α-oxygen (O), initial space group C2/c by DFT-r2SCAN → largest spin moment on one atom 0.829 μB
ordered Si₀.₅Sn₀.₅ (I4̄), biaxially strained by -0.8% in the (001) plane by GLLB-SC → mean electron effective mass 0.26 electron masses
TaMoN2 (Pmm2), Pmm2 order with 17% unlike pairs by rev-vdW-DF2 → computed band gap 0.00 eV
Hf₂Sn₃Te₁₀ (C2/m) by DFT (LDA) → density of states within about 0.4 eV of the Fermi level 0.490 states/eV per atom
SnZrMoS₆ (P3m1) by rVV10 → formation energy -0.90 eV per atom
beta-digallium triselenide, +1% [001] uniaxial strain by DFT-PBEsol → hole mass (harmonic mean over directions) 0.281 m_e, energy relative to the unstrained cell 0.443 meV/atom, uniaxial stress, positive in tension 0.691 GPa
ordered Ta₀.₈Nb₀.₂W (P4/mmm) by DFT-r2SCAN → formation energy -0.09 eV per atom
CrTa4NbSi6 (P2/m) by DFT-r2SCAN → net magnetic moment 0.22 μB per atom